| Formula | Space group | System | Method | Remark | Result |
|---|---|---|---|---|---|
| clean Rh(111) surface | - | surface Rh atom (bonded to 9 Rh, and to I of the adsorbate; 0.1 Å above the adsorbate-free surface's top heavy atom; one of 7 alike) beside intact adsorbed TiI4, 1.01 nm⁻² coverage | r²SCAN on r²SCAN+rVV10 geometries | partly dissociated, with a bond stretched by over 18%; at best metastable, as a reacted form is lower | Bader charge on Rh in the ground state -0.02 e; Bader atomic charge q(Rh) in the core-hole final state, hole charge counted -0.13 e; range of initial-state Rh 3d5/2 core-level shifts among like atoms (max − min) 0.11 eV |
| 4-atom Mg cluster on the Co(0001) surface | - | lowest-energy geometry found, no chemical reaction with the support | RPBE | the same calculation in r2SCAN+rVV10 missed its lab check; a larger cell may hold a lower, longer shape; the program warned about an electronic state | adatom detachment energy (one atom, final state an isolated adatom) 0.04 eV |
| zinc-blende GaP | F-43m | Si on Ga's site next to a vacancy of Ga, charge 0, spin 1, about Cs symmetry, nucleus: P with 4 Ga at 2.36 to 2.39 Å, 3.85 Å from the atom with the most spin, mean of 2 alike | r²SCAN on HSE06 geometries | - | spin density integrated over the atom's Voronoi cell 0.041 electrons |
| diffusion of the Si self-interstitial along the coincidence interface of tetragonal MoSi2(110) with N-terminated WC-type TaN(0001) | - | matched at 4:9 surface cells, rotated by 0.1°, TaN strained by 2.8% and 2.5% | DFT (r2SCAN) | this method missed its lab check; an idealized interface | migration barrier in the easiest direction minus the bulk's, plus the segregation energy -4.99 eV |
| hydroxylated monoclinic HfO2(-111), with 2.3 terminal OH, 2.3 bridging OH and 2.3 H2O per nm² | - | surface O atom (bonded to H and Hf, and to Al of the adsorbate; level with the adsorbate-free surface's top heavy atom) beside the adsorbed product of the step O-H* + AlMe3 → O-AlMe2* + CH4, coverage 0.76 per nm² | HSE06 ΔSCF on r²SCAN+rVV10 geometries | its lab check passed, but had no case like this; the product may have lower forms | EB(O 1s) (adsorbate-free surface E_vac = 0, calibrated to one experimental line) 536.68 eV; O 1s CLS relative to the substrate component 1.96 eV |
| amorphous InGaZnO_x (In/Ga/Zn molar ratio 3/2/1) | - | mean spectrum of 8 random O atoms, defect-free quenched configuration #1, spectral broadening 1 eV, measured ZnO peak used as the energy calibration standard | r²SCAN with a full core hole | such values missed their lab check; a learned potential made the glass | oxygen K-edge XAS onset (0.25 Mb cross-section threshold) 531.58 eV; absorption-weighted mean photon energy ⟨E⟩ at the O K edge from 528 to 548 eV 538.50 eV; oxygen K-edge absorption peak energy (1st of 2 peaks) 533.6 eV; hν at the 2nd of 2 O K-edge absorption maxima 537.1 eV |
| cubic Sc2O3 | Ia-3 | Sn_i migration, path: the lowest for long-range travel, charge +4 | hybrid DFT (HSE06) | not checked against measurements | barrier height for migration 2.49 eV |
| SiH2(NHtBu)2 adsorbed on hydroxylated β-Ga2O3(010), with 5.8 terminal OH and 5.8 bridging OH per nm² | - | coverage 0.49 per nm², intact | r²SCAN+rVV10 | not checked against measurements | E_ads (negative for stable adsorption) -1.17 eV |
| S on O's site near the interface of amorphous HfO2 on monolayer MoS2 | - | 5.5 Å into the amorphous HfO2 from interface 2, at a site bonded to 3 Hf | HSE06+D3(BJ) | one site in one model; shallow levels aren't counted; a more oxidized form may be more stable; its depth differs with its charge | most stable charge state for EF at the valence band maximum of monolayer MoS2 4 e; equilibrium charge state (EF at the 1L-MoS2 CBM) 0.00 e |
| bilayer model 2 of a-SiO2 on top of a-InGaZnO4 | - | added Cl atom (bonded to 2 Zn at 2.22 to 2.33 Å and 1 In at 2.61 Å; 0.7 Å into the amorphous InGaZnO4 from the interface) at an O vacancy with added 2 Cl (charge 0; 1.9 Å into the amorphous InGaZnO4 from the interface) in a stack | hybrid DFT (HSE06) | one small model of the interface; includes a wider rearrangement of the stack | ground-state IAO charge of Cl -0.43 e |
| amorphous SiO2 with 4.1 OH per nm² | - | reaction O-H* + O-B(OH)2* → (O)2B(OH)* + H2O (condensation; following O-H* + BCl3 → O-BCl2* + HCl and then O-BCl2* + H2O → O-BCl(OH)* + HCl and then O-BCl(OH)* + H2O → O-B(OH)2* + HCl; the grafted B is bonded to one O of the surface), 1.45 nm² cell | transition-state theory on RPBE//r²SCAN+rVV10 | not checked against measurements; one patch of a glass that a learned potential made | log10 of the rate constant in s⁻¹ at 100 °C 2.7; log10 of the rate constant in s⁻¹ at 200 °C 4.7; log10 of the rate constant in s⁻¹ at 300 °C 6.0; log10 of the rate constant in s⁻¹ at 400 °C 6.9 |
| 4H-SiC | - | C-on-Si antisite adjacent to a vanadium-for-Si substitution, 4H polytype, charge 0, spin 1/2, on the quasi-cubic site of Si and the quasi-cubic site of Si, about C1 symmetry, nucleus: Si with 4 C at 1.87 to 1.89 Å, 3.15 Å from the atom with the most spin | hybrid DFT (HSE06) | the isotropic part lacks core polarization | ²⁹Si A-tensor principal component of least magnitude -21.0 MHz; ²⁹Si principal hyperfine coupling constant (intermediate in magnitude) -21.4 MHz; ²⁹Si A-tensor eigenvalue of greatest magnitude -26.7 MHz |